Sn2GeSi in P3m1, neutral V(Sn) center (next to 1 Ge and 3 Si), simulation box of 32 atoms
functional: r2SCAN meta-GGA
density of states within about 0.4 eV of the Fermi level: 0.236 states/eV per atom

α-iron
functional: DFT-LDA
density of states within about 0.4 eV of the Fermi level: 0.993 states/eV per atom
spin polarisation near the Fermi level: 28.31 %
largest spin moment on one atom: 2.111 μB
expt.: ordered moment = 2.2 μB (bcc, for Fe, 0 K, neutron diffraction)

tantalum disulfide (TaS2), two-dimensional crystal
functional: revPBE
density of states within about 0.4 eV of the Fermi level: 0.416 states/eV per atom

Si3CGe2 in Cm, neutral Ge(C) center, simulation box of 30 atoms
functional: GFN1-xTB (tight binding)
density of states within about 0.4 eV of the Fermi level: 0.082 states/eV per atom

WZrS4 in P-6m2
functional: vdW-DF
density of states within about 0.4 eV of the Fermi level: 0.176 states/eV per atom

TaWSi4 in C2/m
functional: r2SCAN meta-GGA
density of states within about 0.4 eV of the Fermi level: 0.236 states/eV per atom

Sn3ZnO4 in Pm-3m
functional: DFT (PBEsol)
density of states within about 0.4 eV of the Fermi level: 0.218 states/eV per atom

CoNi4Al2Si3 in Amm2
functional: WC
density of states within about 0.4 eV of the Fermi level: 0.390 states/eV per atom

Mo3B2 in P4/mbm
functional: r2SCAN meta-GGA
density of states within about 0.4 eV of the Fermi level: 0.494 states/eV per atom

Hf3TiN4 in Pmm2, neutral Hf vacancy (site 1 of 3), 32-atom cell
functional: DFT (PBE)
density of states within about 0.4 eV of the Fermi level: 0.295 states/eV per atom

tungsten (W), neutral W(i) center, simulation box of 32 atoms
functional: DFT (PBE)
density of states within about 0.4 eV of the Fermi level: 0.547 states/eV per atom

Pt3LiPd in P2/m
functional: LAK
density of states within about 0.4 eV of the Fermi level: 0.762 states/eV per atom

TaNbN2 in P-6m2, neutral V(N) center, simulation box of 48 atoms
functional: r2SCAN meta-GGA
density of states within about 0.4 eV of the Fermi level: 0.209 states/eV per atom

Ni3In2Sb2 in Cm, Co(Ni) center (next to 3 In, 2 Ni and 3 Sb), doped with 16.7% cobalt
functional: DFT (PBEsol)
density of states within about 0.4 eV of the Fermi level: 0.571 states/eV per atom

TiCoSi in Pnma
functional: DFT (PBE)
density of states within about 0.4 eV of the Fermi level: 0.791 states/eV per atom

HfZr2N3 in P-3m1, neutral N(i) center, simulation box of 24 atoms
functional: AM05
density of states within about 0.4 eV of the Fermi level: 0.248 states/eV per atom